zinc-blende TiC (space group F-43m) by GGA-PBEsol (remark: without LO-TO splitting) -> ω_max(Γ) 561 1/cm
W₄S₅Te₃ (space group P3m1) by SevenNet-0+D3(BJ) (machine-learned potential) (remark: without LO-TO splitting) -> ω_max(Γ) 398 1/cm